Relaxed structures from a DFT study of a Si vacancy near the interface of SiO2 on 4H-SiC(11-20)

They can include metastable forms and reference structures, such as a clean host or a free molecule. Learned potentials proposed many of the starting structures, and made any amorphous part.

A periodic cell (C80H4O57Si105, charge -1, net moment 3 μB), relaxed in r2SCAN:
246
Lattice="10.6618 0 0 0 10.0772 0 0.455 0.5969 26.1351" pbc="T T T"
C 8.09 2.101 0.524
Si 2.791 0.141 0.624
C 2.811 2.065 0.582
C 6.405 9.505 0.614
Si 8.105 0.197 0.718
Si 4.559 5.174 0.729
C 4.54 7.064 0.66
C 10.037 7.207 0.741
Si 6.332 7.608 0.667
Si 1.006 2.62 0.777
Si 6.315 2.709 0.776
C 0.919 4.517 0.783
C 6.324 4.581 0.821
Si 9.907 5.337 0.796
C 1.073 9.5 0.757
Si 1.163 7.655 0.892
Si 5.434 0.135 2.163
Si 0.111 0.157 2.23
Si 3.684 2.652 2.192
Si 9.004 2.715 2.151
C 3.671 4.537 2.243
C 7.258 7.089 2.219
Si 9.033 7.756 2.241
C 3.66 9.601 2.192
C 9 9.644 2.228
C 0.103 2.041 2.265
C 5.448 2.022 2.257
C 9.014 4.606 2.275
Si 1.899 5.147 2.298
Si 7.235 5.205 2.322
Si 3.707 7.698 2.256
C 1.969 7.019 2.372
C 2.776 2.044 3.734
C 8.116 2.074 3.727
C 6.342 9.594 3.713
Si 2.785 0.153 3.751
Si 8.11 0.181 3.765
Si 0.997 2.666 3.805
Si 6.332 2.662 3.804
C 1.004 4.548 3.823
C 6.336 4.553 3.822
Si 4.566 5.18 3.794
Si 9.897 5.199 3.819
C 4.599 7.08 3.774
C 9.903 7.101 3.785
Si 1.022 7.706 3.83
Si 6.369 7.713 3.77
C 1.011 9.595 3.765
Si 5.449 0.142 5.28
Si 0.113 0.16 5.314
C 0.108 2.05 5.33
C 5.435 2.026 5.309
Si 3.667 2.659 5.302
Si 8.991 2.682 5.313
C 3.677 4.553 5.324
C 9.01 4.569 5.34
Si 1.905 5.186 5.35
C 7.245 7.081 5.306
Si 3.687 7.706 5.313
Si 9.007 7.724 5.322
C 3.67 9.59 5.286
C 8.997 9.615 5.301
Si 7.23 5.18 5.357
C 1.907 7.084 5.351
Si 8.1 0.176 6.842
C 2.76 2.037 6.822
C 8.102 2.062 6.847
C 4.577 7.079 6.835
Si 6.346 7.707 6.845
C 6.34 9.584 6.808
Si 2.777 10.227 6.835
Si 6.252 2.621 6.933
Si 0.994 2.676 6.88
C 1.015 4.565 6.882
C 6.347 4.553 6.883
Si 4.581 5.181 6.868
Si 9.902 5.206 6.872
C 9.899 7.106 6.861
Si 1.016 7.721 6.876
C 0.995 9.607 6.852
Si 5.434 0.274 8.327
Si 3.769 2.635 8.327
C 10.739 2.07 8.435
Si 8.941 2.706 8.408
C 3.696 4.562 8.399
C 9.021 4.584 8.403
Si 1.928 5.195 8.41
Si 7.234 5.15 8.421
C 1.915 7.096 8.399
C 7.237 7.071 8.393
Si 3.7 7.714 8.368
Si 9.005 7.735 8.398
C 3.67 9.592 8.359
C 8.985 9.64 8.395
Si 10.768 10.254 8.396
Si 8.066 0.237 9.919
C 2.797 2.07 9.887
Si 1.026 2.701 9.944
Si 4.618 5.155 9.922
Si 9.924 5.224 9.926
C 4.616 7.073 9.893
C 9.927 7.121 9.923
Si 1.039 7.745 9.923
Si 6.362 7.755 9.894
C 1.015 9.635 9.929
C 6.331 9.647 9.88
Si 2.801 10.262 9.892
C 7.951 2.181 9.99
C 6.398 4.406 9.998
C 1.034 4.588 9.951
C 6.563 2.865 10.302
C 5.593 2.187 11.35
Si 3.733 2.712 11.369
C 7.285 7.13 11.433
Si 3.733 7.735 11.41
Si 9.053 7.771 11.448
C 3.712 9.642 11.433
C 9.001 9.666 11.443
Si 5.485 10.326 11.393
C 10.776 2.104 11.513
Si 9.004 2.732 11.48
C 3.711 4.585 11.463
C 9.054 4.613 11.474
Si 1.948 5.233 11.469
Si 7.276 5.225 11.478
C 1.949 7.132 11.455
Si 10.785 10.284 11.464
C 2.795 2.064 12.875
C 4.666 7.066 12.896
Si 6.395 7.781 12.937
C 8.108 2.084 13.018
Si 6.364 2.732 13.029
Si 1.056 2.752 13.041
C 6.399 4.609 13.04
Si 4.617 5.188 12.998
Si 9.971 5.267 12.974
C 9.969 7.152 13.002
Si 1.091 7.777 13
C 1.018 9.653 13.002
C 6.316 9.682 12.963
Si 2.792 10.262 12.961
Si 8.099 10.266 12.985
C 1.102 4.652 13.051
Si 3.59 2.626 14.415
Si 9.007 2.768 14.449
Si 3.873 7.714 14.387
C 9.057 4.649 14.49
Si 7.303 5.342 14.506
C 2.091 7.239 14.527
C 7.277 7.204 14.496
Si 9.039 7.742 14.525
C 3.738 9.555 14.465
C 9.008 9.596 14.467
Si 10.722 10.251 14.505
C 5.372 2.073 14.551
C 10.759 2.071 14.585
C 3.743 4.53 14.588
Si 2.011 5.357 14.594
Si 5.464 10.258 14.558
H 8.52 9.976 15.371
H 2.885 2.109 15.605
O 4.77 7.301 15.733
O 0.983 5.097 15.832
O 3.073 9.517 15.795
O 6.212 9.506 15.824
O 5.51 2.733 15.865
O 6.449 5.059 15.877
Si 10.037 5.352 15.919
O 9.714 6.962 15.86
Si 1.802 8.441 15.949
O 0.576 9.498 15.865
O 8.491 2.372 15.976
O 0.379 2.463 16
Si 5.007 4.317 15.981
Si 6.306 7.859 15.96
Si 9.725 2.838 16.947
O 9.637 4.458 17.231
O 1.681 7.64 17.342
O 4.365 4.629 17.423
O 6.942 7.524 17.425
O 9.715 2.094 18.349
Si 1.743 7.798 18.941
Si 7.168 8.139 18.915
Si 4.556 4.276 18.977
O 8.616 8.884 18.982
O 3.323 8.028 19.229
O 5.865 9.078 19.162
O 4.001 2.806 19.268
O 6.121 4.312 19.355
O 0.642 8.919 19.361
O 3.696 10.428 19.624
O 1.407 6.468 19.816
Si 9.329 2.123 19.912
O 3.753 5.308 19.901
Si 4.412 9.028 19.865
Si 9.845 9.214 20.007
O 7.773 2.45 20.145
O 7.195 7.085 20.136
Si 3.299 1.75 20.238
O 1.709 2.007 20.246
O 9.704 0.67 20.465
Si 6.879 3.69 20.644
O 10.168 3.217 20.749
Si 2.468 5.706 20.788
Si 0.993 2.986 21.317
O 7.742 4.866 21.319
O 1.747 4.409 21.408
O 9.732 8.406 21.392
O 4.602 8.656 21.425
Si 7.174 6.349 21.578
O 3.721 1.794 21.794
O 5.816 3.238 21.75
O 3.016 6.623 22.011
O 5.654 6.354 22.15
Si 4.411 7.368 22.388
Si 5.001 2.208 22.67
O 8.109 6.998 22.723
O 1.015 2.296 22.79
Si 8.986 8.349 22.819
O 5.896 0.919 22.984
O 7.985 9.574 23.121
Si 7.187 0.653 23.926
O 8.071 2.017 23.928
O 4.407 7.877 23.914
O 4.528 2.903 24.034
O 10.032 3.758 24.048
O 10.125 8.267 23.97
Si 0.851 3.123 24.173
O 2.217 4.011 24.342
O 7.585 4.551 24.436
Si 8.636 3.292 24.758
Si 3.629 3.654 25.132
Si 3.954 8.334 25.388
Si 10.29 8.963 25.415
O 6.466 10.452 25.376
O 4.309 5.084 25.535
Si 7.756 5.777 25.517
O 7.437 7.4 25.464
O 0.954 9.941 25.528
O 3.86 9.974 25.479
O 9.134 10.098 25.524
O 0.75 2.438 25.638
H 6.008 2.872 25.738
O 9.366 5.631 25.689
O 2.463 7.729 25.703
H 1.901 5.513 26.05

A periodic cell (C80H4O57Si105, charge -1, net moment 3 μB), relaxed in r2SCAN:
246
Lattice="10.6618 0 0 0 10.0772 0 0.455 0.5969 26.1351" pbc="T T T"
C 8.102 2.119 0.531
Si 2.806 0.159 0.629
C 2.826 2.083 0.592
C 6.419 9.525 0.628
Si 8.12 0.216 0.725
Si 4.57 5.193 0.733
C 4.551 7.083 0.665
C 10.048 7.226 0.745
Si 6.343 7.629 0.675
Si 1.02 2.638 0.78
Si 6.329 2.728 0.796
C 0.932 4.534 0.785
C 6.335 4.6 0.829
Si 9.918 5.356 0.797
C 1.086 9.518 0.761
Si 1.174 7.673 0.895
Si 0.127 0.175 2.235
Si 5.449 0.156 2.183
Si 3.698 2.673 2.203
Si 9.019 2.733 2.154
C 3.683 4.557 2.248
C 7.269 7.113 2.231
Si 9.046 7.776 2.246
C 3.675 9.622 2.201
C 9.015 9.663 2.236
C 5.462 2.045 2.287
C 0.12 2.059 2.27
C 9.025 4.625 2.276
Si 1.909 5.166 2.3
Si 7.247 5.227 2.325
Si 3.719 7.718 2.26
C 1.982 7.037 2.375
C 8.135 2.093 3.73
C 6.358 9.624 3.741
Si 2.803 0.172 3.762
Si 8.131 0.202 3.775
C 2.796 2.065 3.752
Si 1.011 2.683 3.811
Si 6.354 2.686 3.826
C 1.014 4.565 3.824
C 6.347 4.578 3.828
Si 4.576 5.205 3.796
Si 9.907 5.216 3.821
C 4.612 7.105 3.78
C 9.914 7.119 3.789
Si 1.035 7.723 3.834
Si 6.38 7.74 3.783
C 1.03 9.613 3.769
Si 0.135 0.172 5.322
Si 5.47 0.175 5.316
C 0.128 2.061 5.335
Si 3.689 2.689 5.315
Si 9.012 2.696 5.324
C 3.685 4.58 5.325
C 9.013 4.583 5.337
C 7.252 7.116 5.324
Si 3.7 7.73 5.319
Si 9.027 7.739 5.332
C 3.695 9.618 5.298
C 9.016 9.629 5.307
C 5.466 2.067 5.373
Si 1.908 5.204 5.352
Si 7.242 5.215 5.355
C 1.924 7.1 5.351
Si 2.808 0.176 6.848
C 2.802 2.069 6.844
C 4.585 7.109 6.846
C 1.034 9.615 6.85
Si 8.138 0.184 6.863
C 8.127 2.069 6.854
Si 1.008 2.685 6.883
Si 6.368 2.704 6.935
C 1.015 4.574 6.878
C 6.347 4.583 6.872
Si 4.575 5.213 6.865
Si 9.897 5.199 6.879
C 9.918 7.099 6.853
Si 1.028 7.729 6.875
Si 6.359 7.734 6.872
C 6.354 9.637 6.862
Si 5.488 0.226 8.432
C 10.797 2.048 8.41
Si 3.674 2.708 8.397
C 3.672 4.59 8.39
C 9.01 4.569 8.398
Si 7.231 5.15 8.424
Si 1.902 5.215 8.41
C 1.924 7.112 8.4
C 7.245 7.071 8.398
Si 3.702 7.741 8.383
Si 9.025 7.719 8.398
C 3.705 9.638 8.384
C 9.033 9.597 8.375
Si 10.796 10.24 8.392
Si 8.991 2.642 8.493
C 5.497 2.169 8.569
Si 8.169 0.268 9.915
C 2.77 2.069 9.9
C 5.928 2.848 9.929
C 6.291 4.389 9.934
C 1.017 4.577 9.944
Si 4.567 5.201 9.926
Si 9.897 5.198 9.925
C 4.601 7.103 9.899
C 9.928 7.094 9.92
Si 1.03 7.732 9.933
Si 6.381 7.744 9.912
C 1.019 9.615 9.931
C 6.385 9.634 9.913
Si 2.787 10.255 9.915
Si 0.996 2.684 9.951
C 5.479 2.168 11.28
Si 8.978 2.642 11.347
Si 3.657 2.701 11.408
Si 7.239 5.145 11.441
C 7.271 7.069 11.42
Si 3.71 7.729 11.422
Si 9.048 7.723 11.449
C 3.697 9.627 11.442
Si 5.469 10.308 11.39
C 10.779 2.065 11.507
C 3.676 4.577 11.459
C 9.021 4.569 11.452
Si 1.915 5.218 11.475
C 1.933 7.113 11.46
C 9.022 9.601 11.455
Si 10.784 10.251 11.474
C 2.738 2.041 12.9
Si 6.341 2.699 12.935
C 4.647 7.044 12.895
Si 6.38 7.747 12.92
C 6.304 9.654 12.946
C 8.077 2.047 12.972
Si 1.006 2.723 13.043
C 1.069 4.622 13.046
C 6.368 4.574 13.017
Si 4.59 5.167 12.993
Si 9.931 5.22 12.959
C 9.956 7.106 13.003
Si 1.069 7.746 13.007
C 1.009 9.62 13.011
Si 2.771 10.24 12.975
Si 8.091 10.238 12.964
Si 3.568 2.602 14.415
Si 8.957 2.731 14.417
Si 3.856 7.689 14.39
C 5.349 2.043 14.477
C 9.023 4.613 14.477
Si 7.281 5.312 14.484
C 2.075 7.211 14.531
C 7.257 7.178 14.478
Si 9.02 7.71 14.512
C 3.725 9.53 14.465
C 8.987 9.564 14.457
Si 5.454 10.231 14.538
Si 10.696 10.223 14.502
C 10.713 2.041 14.573
C 3.718 4.506 14.58
Si 1.981 5.33 14.591
H 8.497 9.942 15.362
H 2.901 2.09 15.629
O 4.755 7.282 15.735
O 5.555 2.731 15.767
O 0.952 5.069 15.826
O 3.059 9.493 15.794
O 6.2 9.485 15.81
O 6.428 5.065 15.866
Si 10.003 5.32 15.904
O 9.684 6.931 15.853
Si 6.295 7.837 15.949
Si 1.784 8.42 15.947
O 0.556 9.475 15.865
O 8.454 2.339 15.96
O 0.341 2.439 15.983
Si 5.003 4.292 15.951
Si 9.685 2.812 16.925
O 9.599 4.43 17.217
O 1.668 7.626 17.346
O 4.367 4.561 17.406
O 6.937 7.515 17.418
O 9.69 2.076 18.336
Si 1.734 7.8 18.942
Si 7.165 8.132 18.907
Si 4.558 4.267 18.97
O 8.611 8.88 18.98
O 3.313 8.031 19.229
O 5.861 9.069 19.155
O 4.017 2.802 19.304
O 6.12 4.327 19.361
O 0.637 8.925 19.359
O 3.702 10.426 19.641
O 1.398 6.477 19.829
Si 9.322 2.123 19.901
O 3.741 5.316 19.865
Si 4.411 9.022 19.863
Si 9.839 9.218 20.003
O 7.77 2.457 20.149
O 7.194 7.085 20.137
Si 3.304 1.744 20.26
O 1.714 1.996 20.258
O 9.694 0.673 20.464
Si 6.878 3.698 20.646
O 10.171 3.217 20.733
Si 2.471 5.706 20.778
Si 0.992 2.987 21.312
O 7.746 4.868 21.327
O 1.756 4.405 21.399
O 9.732 8.415 21.394
O 4.608 8.649 21.423
Si 7.18 6.354 21.581
O 3.72 1.788 21.819
O 5.815 3.243 21.753
O 3.029 6.61 22.008
O 5.663 6.354 22.162
Si 4.416 7.365 22.389
Si 5.007 2.215 22.679
O 8.113 7.008 22.727
O 1.011 2.31 22.793
Si 8.991 8.359 22.822
O 5.904 0.927 22.998
O 7.992 9.584 23.136
Si 7.196 0.666 23.937
O 8.079 2.031 23.937
O 4.408 7.885 23.914
O 4.547 2.916 24.046
O 10.132 8.282 23.973
O 10.041 3.775 24.06
Si 0.86 3.137 24.174
O 2.23 4.021 24.344
O 7.591 4.565 24.446
Si 8.643 3.307 24.764
Si 3.642 3.67 25.136
Si 3.964 8.349 25.389
Si 10.301 8.981 25.417
O 6.477 10.472 25.391
O 4.318 5.101 25.541
Si 7.766 5.795 25.522
O 7.448 7.419 25.475
O 0.967 9.957 25.532
O 3.872 9.989 25.485
O 9.147 10.118 25.532
O 0.764 2.454 25.642
O 9.377 5.652 25.69
O 2.473 7.745 25.707
H 6.009 2.88 25.771
H 1.913 5.53 26.051

A periodic cell (C80H4O57Si105, charge +2), relaxed in HSE06:
246
Lattice="10.6618 0 0 0 10.0772 0 0.455 0.5969 26.1351" pbc="T T T"
C 8.12 2.129 0.545
Si 2.816 0.169 0.63
C 2.845 2.09 0.604
C 6.432 9.536 0.623
Si 8.134 0.227 0.725
Si 4.588 5.203 0.728
C 4.566 7.091 0.669
Si 6.357 7.637 0.67
Si 1.043 2.65 0.772
Si 6.35 2.742 0.786
C 0.953 4.546 0.791
C 6.352 4.611 0.836
Si 9.941 5.37 0.791
C 10.067 7.237 0.753
C 1.095 9.529 0.76
Si 1.191 7.686 0.898
Si 9.042 2.745 2.135
Si 0.144 0.188 2.226
Si 5.466 0.164 2.167
Si 3.717 2.683 2.192
C 7.288 7.126 2.237
Si 9.064 7.789 2.235
C 3.692 9.632 2.21
C 9.032 9.675 2.244
C 0.14 2.071 2.275
C 5.481 2.052 2.285
C 3.703 4.566 2.254
C 9.046 4.636 2.28
Si 1.931 5.178 2.289
Si 7.27 5.242 2.311
Si 3.736 7.728 2.25
C 2.002 7.048 2.385
C 8.158 2.106 3.731
C 6.375 9.636 3.744
Si 2.82 0.182 3.751
Si 8.147 0.212 3.759
C 2.818 2.074 3.761
Si 1.039 2.697 3.793
Si 6.378 2.701 3.79
C 1.037 4.577 3.827
C 6.368 4.59 3.823
Si 4.597 5.217 3.778
Si 9.934 5.233 3.799
C 4.631 7.116 3.785
C 9.935 7.132 3.792
Si 1.055 7.736 3.823
Si 6.396 7.752 3.766
C 1.048 9.625 3.774
Si 0.159 0.184 5.306
Si 5.48 0.179 5.292
C 0.166 2.075 5.341
Si 3.704 2.701 5.301
Si 9.056 2.715 5.271
C 3.708 4.589 5.324
C 9.042 4.601 5.334
Si 1.935 5.221 5.332
Si 7.27 5.238 5.316
C 7.274 7.131 5.323
Si 3.716 7.739 5.304
Si 9.046 7.755 5.311
C 3.708 9.628 5.308
C 9.037 9.644 5.306
C 5.481 2.073 5.352
C 1.941 7.115 5.357
Si 2.824 0.178 6.844
Si 8.15 0.188 6.826
C 8.158 2.084 6.822
Si 6.412 2.732 6.823
Si 4.595 5.225 6.84
Si 9.941 5.236 6.842
C 4.604 7.116 6.848
Si 6.371 7.747 6.843
C 2.854 2.074 6.88
Si 1.052 2.702 6.871
C 1.046 4.589 6.876
C 6.375 4.6 6.855
C 9.932 7.13 6.862
Si 1.051 7.745 6.867
C 1.041 9.634 6.863
C 6.37 9.647 6.86
Si 9.033 2.728 8.329
Si 7.285 5.215 8.348
Si 5.508 0.212 8.407
C 10.793 2.069 8.424
Si 3.743 2.722 8.413
C 3.702 4.585 8.384
C 9.046 4.597 8.378
Si 1.931 5.222 8.398
C 1.943 7.118 8.406
C 7.254 7.11 8.4
Si 3.726 7.725 8.378
Si 9.038 7.744 8.388
C 3.725 9.641 8.396
C 9.005 9.645 8.39
Si 10.796 10.25 8.389
C 5.628 2.179 8.566
C 6.579 2.85 9.527
C 2.836 2.044 9.931
C 7.896 2.174 9.857
C 6.396 4.327 9.869
C 1.044 4.573 9.938
Si 4.611 5.128 9.903
Si 9.933 5.216 9.911
C 4.617 7.046 9.91
C 9.931 7.107 9.916
Si 1.044 7.726 9.93
Si 6.361 7.713 9.927
C 1.015 9.62 9.933
Si 2.792 10.23 9.916
Si 8.073 10.285 9.893
Si 1.017 2.692 9.957
C 6.321 9.643 9.96
Si 8.931 2.713 11.418
C 9.038 4.575 11.435
Si 7.26 5.125 11.426
C 7.261 7.048 11.426
Si 3.707 7.666 11.435
Si 9.035 7.722 11.439
C 8.97 9.636 11.425
C 10.713 2.069 11.477
Si 3.626 2.643 11.5
C 3.731 4.508 11.462
Si 1.931 5.184 11.474
C 1.934 7.082 11.46
C 3.651 9.585 11.469
Si 5.399 10.177 11.5
Si 10.759 10.245 11.461
C 2.688 1.998 12.941
C 8.006 2.022 12.936
C 4.632 7.003 12.909
C 6.345 4.513 12.974
C 1.069 4.601 13.036
Si 4.577 5.13 13.02
Si 9.94 5.223 12.955
C 9.936 7.105 12.982
Si 1.059 7.72 13.012
Si 6.363 7.688 12.951
C 0.965 9.597 12.995
C 6.28 9.611 13.004
Si 2.725 10.194 13.013
Si 8.06 10.202 12.974
Si 0.957 2.708 13.051
Si 6.27 2.652 13.103
Si 8.923 2.717 14.411
C 9.013 4.589 14.441
Si 3.834 7.648 14.414
Si 3.504 2.573 14.48
Si 7.27 5.268 14.475
C 7.238 7.128 14.488
C 2.05 7.182 14.533
Si 8.998 7.676 14.513
C 3.68 9.491 14.499
C 8.952 9.534 14.451
Si 10.662 10.188 14.5
C 5.29 1.997 14.608
C 10.665 2.01 14.562
C 3.698 4.469 14.592
Si 1.966 5.307 14.602
Si 5.407 10.179 14.612
H 8.459 9.907 15.357
H 2.796 2.07 15.67
O 4.744 7.225 15.73
O 0.926 5.02 15.809
O 6.408 4.952 15.812
O 9.681 6.894 15.819
O 0.536 9.441 15.838
O 3.033 9.44 15.803
O 6.181 9.422 15.834
O 8.387 2.323 15.917
O 10.918 2.42 15.938
O 5.416 2.658 15.883
Si 9.985 5.286 15.901
Si 4.956 4.261 16.011
Si 6.278 7.778 15.992
Si 1.751 8.378 15.979
Si 9.613 2.781 16.921
O 9.537 4.4 17.18
O 4.349 4.604 17.436
O 6.942 7.442 17.422
O 1.62 7.583 17.355
O 9.631 2.048 18.311
Si 7.151 8.087 18.926
Si 4.531 4.301 19.017
Si 1.694 7.801 18.964
O 8.582 8.85 18.967
O 5.831 8.998 19.115
O 3.258 8.098 19.201
O 3.935 2.861 19.322
O 0.584 8.918 19.328
O 6.097 4.325 19.371
O 3.795 10.476 19.622
Si 9.299 2.114 19.899
O 3.738 5.387 19.873
O 1.381 6.489 19.859
Si 4.397 9.028 19.854
Si 9.8 9.204 20
O 7.757 2.475 20.134
O 7.194 7.058 20.154
Si 3.305 1.747 20.278
O 1.708 1.937 20.284
O 9.649 0.659 20.441
O 10.182 3.197 20.696
Si 6.866 3.703 20.657
Si 2.457 5.713 20.801
Si 0.992 2.967 21.303
O 7.731 4.864 21.349
O 1.765 4.381 21.368
O 9.714 8.417 21.396
O 4.578 8.636 21.406
Si 7.175 6.35 21.609
O 3.721 1.785 21.834
O 5.805 3.236 21.754
O 3.013 6.602 22.038
O 5.658 6.369 22.181
Si 4.402 7.367 22.391
Si 5.009 2.21 22.688
O 8.113 7.011 22.745
O 1.003 2.325 22.798
Si 8.993 8.36 22.831
O 5.915 0.934 23.016
O 8.003 9.585 23.165
Si 7.207 0.672 23.945
O 4.404 7.902 23.914
O 8.095 2.03 23.966
O 10.143 8.289 23.978
O 4.559 2.912 24.06
O 10.055 3.788 24.085
Si 0.87 3.145 24.177
O 2.239 4.024 24.366
O 7.604 4.564 24.47
Si 8.66 3.312 24.767
Si 3.657 3.676 25.134
Si 3.972 8.36 25.383
Si 10.321 8.99 25.412
O 6.498 10.486 25.412
Si 7.786 5.803 25.523
O 7.465 7.422 25.491
O 3.889 9.996 25.504
O 4.332 5.101 25.557
O 0.987 9.961 25.555
O 9.171 10.121 25.552
O 0.781 2.462 25.652
O 9.392 5.66 25.704
O 2.49 7.751 25.726
H 6.021 2.888 25.771
H 1.936 5.537 26.054

A periodic cell (C80H4O57Si105, charge +1, net moment 1 μB), relaxed in HSE06:
246
Lattice="10.6618 0 0 0 10.0772 0 0.455 0.5969 26.1351" pbc="T T T"
C 8.123 2.129 0.545
Si 2.818 0.167 0.636
C 2.845 2.09 0.604
C 6.433 9.535 0.626
Si 8.135 0.226 0.73
Si 4.59 5.202 0.735
C 4.567 7.091 0.67
Si 6.359 7.636 0.676
Si 1.043 2.649 0.779
Si 6.35 2.741 0.788
C 0.954 4.546 0.793
C 6.354 4.611 0.838
Si 9.941 5.368 0.799
C 10.068 7.236 0.754
C 1.096 9.528 0.763
Si 1.191 7.685 0.903
Si 9.042 2.744 2.144
Si 0.145 0.186 2.233
Si 5.468 0.164 2.173
Si 3.719 2.681 2.199
C 7.289 7.125 2.237
Si 9.065 7.788 2.242
C 3.693 9.631 2.211
C 9.034 9.674 2.245
C 0.141 2.07 2.276
C 5.483 2.052 2.279
C 3.704 4.565 2.256
C 9.047 4.636 2.281
Si 1.932 5.176 2.297
Si 7.271 5.241 2.319
Si 3.738 7.727 2.257
C 2.003 7.046 2.387
C 8.159 2.105 3.73
C 6.376 9.635 3.743
Si 2.821 0.181 3.758
Si 8.148 0.213 3.766
C 2.818 2.073 3.76
Si 1.039 2.695 3.801
Si 6.376 2.699 3.794
C 1.038 4.576 3.828
C 6.371 4.589 3.824
Si 4.599 5.215 3.787
Si 9.934 5.231 3.808
C 4.632 7.114 3.787
C 9.936 7.132 3.793
Si 1.056 7.735 3.83
Si 6.398 7.751 3.773
C 1.048 9.624 3.776
Si 0.157 0.183 5.312
Si 5.482 0.185 5.297
C 0.165 2.074 5.341
C 5.487 2.076 5.337
Si 3.712 2.697 5.305
Si 9.051 2.713 5.286
C 3.709 4.587 5.327
C 9.043 4.601 5.333
Si 1.936 5.217 5.34
Si 7.268 5.233 5.33
C 7.273 7.13 5.323
Si 3.718 7.738 5.312
Si 9.045 7.754 5.318
C 3.708 9.627 5.307
C 9.035 9.643 5.309
C 1.942 7.112 5.358
Si 2.824 0.177 6.848
Si 8.145 0.195 6.835
C 8.157 2.086 6.823
Si 4.602 5.22 6.85
C 4.604 7.114 6.85
Si 6.373 7.753 6.849
C 2.855 2.071 6.876
Si 1.057 2.697 6.875
Si 6.393 2.72 6.852
C 1.048 4.586 6.877
C 6.377 4.601 6.855
Si 9.938 5.23 6.852
C 9.932 7.128 6.862
Si 1.049 7.741 6.872
C 1.04 9.63 6.862
C 6.365 9.649 6.86
Si 5.496 0.233 8.41
C 10.805 2.07 8.415
Si 3.759 2.706 8.415
Si 9.022 2.717 8.357
C 3.706 4.579 8.391
C 9.045 4.597 8.376
Si 1.935 5.213 8.402
Si 7.271 5.213 8.372
C 1.941 7.111 8.407
C 7.257 7.122 8.393
Si 3.723 7.724 8.381
Si 9.033 7.749 8.388
C 3.718 9.632 8.396
C 9.007 9.647 8.393
Si 10.795 10.254 8.39
C 5.612 2.172 8.516
C 6.571 2.853 9.55
C 7.945 2.167 9.847
Si 8.077 0.226 9.902
C 2.834 2.041 9.934
C 6.402 4.381 9.86
C 1.04 4.568 9.94
Si 4.629 5.129 9.91
Si 9.924 5.209 9.908
C 4.615 7.051 9.91
C 9.928 7.103 9.917
Si 1.039 7.721 9.929
Si 6.362 7.724 9.922
C 1.013 9.615 9.933
Si 2.79 10.227 9.915
Si 1.016 2.686 9.954
C 6.32 9.654 9.96
Si 8.922 2.697 11.405
C 9.027 4.568 11.435
Si 7.242 5.127 11.414
C 7.259 7.052 11.426
Si 3.706 7.666 11.43
Si 9.031 7.719 11.437
C 8.971 9.626 11.429
C 10.712 2.064 11.48
Si 3.63 2.635 11.498
C 3.726 4.502 11.464
Si 1.93 5.176 11.472
C 1.933 7.076 11.46
C 3.65 9.582 11.47
Si 5.396 10.193 11.499
Si 10.756 10.24 11.459
C 2.684 1.993 12.943
C 7.999 2.017 12.939
Si 9.931 5.214 12.947
C 4.63 6.998 12.908
Si 6.362 7.688 12.943
Si 0.953 2.702 13.044
C 6.339 4.505 12.979
C 1.064 4.596 13.037
Si 4.575 5.124 13.014
C 9.934 7.096 12.982
Si 1.056 7.714 13.006
C 0.964 9.591 12.996
C 6.277 9.606 13.004
Si 2.723 10.19 13.009
Si 8.058 10.197 12.97
Si 6.256 2.638 13.083
Si 8.913 2.709 14.405
C 9.008 4.583 14.441
Si 3.832 7.643 14.408
Si 3.501 2.568 14.476
Si 7.263 5.259 14.469
C 7.234 7.121 14.485
C 2.047 7.177 14.532
Si 8.995 7.669 14.507
C 3.679 9.485 14.496
C 8.949 9.527 14.451
Si 10.657 10.183 14.495
C 5.285 1.993 14.603
C 10.658 2.005 14.558
C 3.693 4.466 14.592
Si 1.961 5.3 14.596
Si 5.406 10.176 14.604
H 8.456 9.9 15.356
H 2.798 2.072 15.672
O 4.739 7.224 15.732
O 0.923 5.02 15.81
O 6.405 4.958 15.818
O 9.674 6.89 15.821
O 0.532 9.439 15.839
O 3.03 9.438 15.802
O 6.176 9.419 15.834
O 8.386 2.318 15.92
O 10.918 2.414 15.937
O 5.423 2.659 15.878
Si 9.981 5.283 15.892
Si 4.956 4.257 15.999
Si 6.275 7.774 15.98
Si 1.748 8.376 15.969
Si 9.615 2.781 16.912
O 9.539 4.399 17.18
O 4.35 4.596 17.432
O 6.934 7.447 17.422
O 1.62 7.588 17.353
O 9.634 2.052 18.31
Si 7.148 8.09 18.918
Si 4.534 4.301 19.009
Si 1.692 7.804 18.957
O 8.58 8.854 18.97
O 5.83 9.005 19.121
O 3.257 8.096 19.207
O 3.951 2.857 19.328
O 0.583 8.921 19.33
O 6.098 4.335 19.375
O 3.784 10.473 19.628
Si 9.301 2.119 19.893
O 3.732 5.382 19.867
O 1.379 6.494 19.857
Si 4.395 9.028 19.856
Si 9.799 9.209 19.999
O 7.759 2.482 20.133
O 7.192 7.063 20.15
Si 3.309 1.75 20.282
O 1.712 1.948 20.286
O 9.649 0.665 20.44
O 10.182 3.2 20.697
Si 6.868 3.709 20.657
Si 2.457 5.718 20.797
Si 0.992 2.974 21.307
O 7.732 4.871 21.348
O 1.761 4.39 21.37
O 9.716 8.425 21.397
O 4.577 8.64 21.408
Si 7.174 6.357 21.606
O 3.727 1.786 21.837
O 5.809 3.24 21.756
O 3.015 6.606 22.033
O 5.658 6.373 22.178
Si 4.402 7.371 22.395
Si 5.014 2.215 22.692
O 8.112 7.02 22.74
O 1.005 2.33 22.799
Si 8.994 8.368 22.834
O 5.921 0.94 23.019
O 8.004 9.592 23.163
O 4.401 7.903 23.916
Si 7.212 0.678 23.953
O 8.099 2.037 23.965
O 10.143 8.295 23.979
O 4.559 2.919 24.06
O 10.058 3.789 24.084
Si 0.873 3.149 24.182
O 2.243 4.027 24.363
O 7.61 4.569 24.469
Si 8.664 3.316 24.776
Si 3.658 3.678 25.142
Si 3.973 8.36 25.391
Si 10.32 8.991 25.419
O 6.5 10.488 25.413
Si 7.788 5.803 25.531
O 7.466 7.422 25.491
O 3.889 9.996 25.504
O 4.334 5.103 25.558
O 0.985 9.964 25.557
O 9.168 10.122 25.551
O 0.784 2.464 25.653
O 9.395 5.66 25.706
O 2.489 7.754 25.726
H 6.029 2.896 25.764
H 1.934 5.54 26.057
